## reaction MoI4* + Si* → MoI3* + SiI* on Si-terminated hexagonal MoSi2(10-11)
harmonic transition-state theory on rev-vdW-DF2 results
remark: this method missed its lab check on barriers; the surface itself rearranges; a lower path, on which other bonds change too, may exist
log₁₀(k1/s⁻¹), forward step, per site with θ = 1 for each adsorbed reactant, T = 200 °C: 5.0
log₁₀(k1/s⁻¹), forward step, per site with θ = 1 for each adsorbed reactant, T = 300 °C: 6.4
log₁₀(k1/s⁻¹), forward step, per site with θ = 1 for each adsorbed reactant, T = 400 °C: 7.3
log10 of the backward rate constant in site⁻¹ s⁻¹ at 300 °C and unit coverages: 4.0

## the reaction Mo(N(CH3)2)4* → Mo(N(CH3)2)3* + N(CH3)2* on Mo(110) precovered with 4.6 O per nm², 1.75 nm² cell
harmonic transition-state theory on rev-vdW-DF2 results
remark: this method missed its lab check on clean surfaces' barriers; the barrier may be too high, as the path starts above the reactants' lowest state; the saddle has no imaginary mode on a rigid slab; may be too fast, as any rise to the separated fragments isn't counted
log10 of the forward rate constant in s⁻¹ at 200 °C: 8.7
log10 of the forward rate constant in s⁻¹ at 300 °C: 9.3
log10 of the forward rate constant in s⁻¹ at 400 °C: 9.8
log10 of the reactive sticking probability at 300 °C, assuming no blocking by the layer: 0.0

## reaction Ir(C2H4)2(Cp)* → Ir(cyclo[CCHCHCHCH])(C2H4)2* + H* on Ir(211)
harmonic transition-state theory on optB88-vdW//rev-vdW-DF2 results
remark: the same calculation in rev-vdW-DF2 missed its lab check on barriers; it probably has a faster way to split; no saddle was found on the path
log10 of the forward rate constant in s⁻¹ at 200 °C: 8.3
log10 of the forward rate constant in s⁻¹ at 300 °C: 9.3
log10 of the forward rate constant in s⁻¹ at 400 °C: 10.0
log10 of the backward rate constant in site⁻¹ s⁻¹ at 300 °C and unit coverages: -9.8
log10 of the reaction probability per incident gas molecule at 300 °C: 0.0

## COOH* fragmentation step giving CO* + OH* on an Ru(10-11) slab
harmonic transition-state theory on rev-vdW-DF2 results
remark: this method missed its lab check on barriers
log10 of the forward rate constant in s⁻¹ at 200 °C: 8.4
log10 of the forward rate constant in s⁻¹ at 300 °C: 9.4
log10 of the forward rate constant in s⁻¹ at 400 °C: 10.2
log10 of the backward rate constant in site⁻¹ s⁻¹ at 300 °C and unit coverages: -0.7

## bond scission of adsorbed CH2OH that gives CHOH* and H* on rhodium (111)
harmonic transition-state theory on rev-vdW-DF2 results
remark: this method missed its lab check on barriers
log10 of the forward rate constant in s⁻¹ at 200 °C: 10.1
log10 of the forward rate constant in s⁻¹ at 300 °C: 10.6
log10 of the forward rate constant in s⁻¹ at 400 °C: 10.9
log10 of the backward rate constant in site⁻¹ s⁻¹ at 300 °C and unit coverages: 7.1